Calculated properties

## gas-phase dissociative electron attachment e⁻ + GeMe3(OPh) → GeMe2(OPh) + CH3⁻
ωB97M-V//ωB97X-D3(BJ) results
remark: not checked against measurements
thermochemical reaction threshold ΔE(0 K): 3.36 eV

## gas-phase dissociative electron attachment e⁻ + ZnEt(SH) → Zn(SH) + C2H5⁻
PBE0-D3(BJ)//ωB97X-D3(BJ) results
remark: not checked against measurements
thermochemical reaction threshold ΔE(0 K): 3.13 eV

## electron-impact fragmentation of MoO2(OH) gas into the positive ion MoO2⁺ and the negative ion OH⁻
r²SCAN-D4//ωB97X-D3(BJ) results
remark: not checked against measurements
thermochemical reaction threshold ΔE(0 K): 11.89 eV

## gas-phase dissociative ionization e⁻ + HfEt(NMe2)3 → HfEt(NMe2)2 + NMe2⁺ + 2 e⁻
ωB97M-V//ωB97X-D3(BJ) results
remark: not checked against measurements; a ground state's spin is unsure; the ion is taken intact, though it has a lower isomer
thermochemical reaction threshold ΔE(0 K): 13.10 eV

## dissociative electron capture by ZnCl(OSiH3) in the gas phase giving ZnCl + SiH3O⁻
CCSD(T)//ωB97X-D3(BJ) results
remark: not checked against measurements
thermochemical reaction threshold ΔE(0 K): 1.35 eV

## the gas-phase dissociative ionization e⁻ + WOCl4(SMe2) → WOCl3(SMe2)⁺ + Cl + 2 e⁻
r²SCAN-D4//ωB97X-D3(BJ) results
remark: not checked against measurements
thermochemical reaction threshold ΔE(0 K): 9.99 eV

## fragmentation of gaseous In(PH3) into In⁻ and PH3 upon electron attachment
PBE0-D3(BJ)//ωB97X-D3(BJ) results
remark: not checked against measurements; an atom's spin-orbit lowering may be too small
thermochemical reaction threshold ΔE(0 K): -0.21 eV

## the gas-phase ion-pair formation e⁻ + SiCl(NCO) → Si(NCO)⁺ + Cl⁻ + e⁻
CCSD(T)//ωB97X-D3(BJ) results
remark: not checked against measurements
thermochemical reaction threshold ΔE(0 K): 7.79 eV

## Cl-loss channel forming OsCl3⁻ in DEA to gaseous OsCl4
B2GP-PLYP-D3(BJ)//ωB97X-D3(BJ) results
remark: not checked against measurements; a ground state's spin is unsure
thermochemical reaction threshold ΔE(0 K): -0.10 eV

## electron-impact dissociative attachment of TiOF gas forming TiF and O⁻
PBE0-D3(BJ)//ωB97X-D3(BJ) results
remark: not checked against measurements
thermochemical reaction threshold ΔE(0 K): 5.19 eV

## PBr2⁺ + Br + 2e⁻ channel in electron ionization of gaseous PBr3
B2GP-PLYP-D3(BJ)//ωB97X-D3(BJ) results
remark: not checked against measurements
thermochemical reaction threshold ΔE(0 K): 10.92 eV

## gas-phase dissociative ionization e⁻ + IrCp(CNMe) → IrCp + CNMe⁺ + 2 e⁻, CNMe: methyl isocyanide
PBE0-D3(BJ)//ωB97X-D3(BJ) results
remark: not checked against measurements; a ground state's spin is unsure
thermochemical reaction threshold ΔE(0 K): 14.28 eV